First-principles data

Task: estimate the r2SCAN with HSE06 band edges result for a substitutional K impurity at the Ba site (K_Ba) in Ba3(BO3)As [P6_3/mmc, No. 194] (Wyckoff position 4f (1/3, 2/3, 0.6)) (remark: further charges may be stable).
Answer: (0/-) defect level above the top of the valence band 0.29 eV and (0/-) defect level below the bottom of the conduction band 2.00 eV

Q: What does r2SCAN with HSE06 band edges give for interstitial Li in K2LiAlH6 [R-3m]?
A: The (+/0) defect level above the top of the valence band is 3.59 eV and the (+/0) defect level below the bottom of the conduction band is 0.10 eV.

Task: estimate the r2SCAN meta-GGA result for the (10-11) surface of LaAu2 [P6/mmm] (ending in Au over La).
Answer: outward relaxation of surface Au atoms relative to the slab center -0.22 Å

Task: estimate the r2SCAN+rVV10 with HSE06 band edges result for a Fe interstitial defect (Fe_i) in zinc-blende indium monoarsenide (at the defect's most favorable μ limit) (remark: further charges may be stable).
Answer: formation energy with the Fermi level at midgap 1.55 eV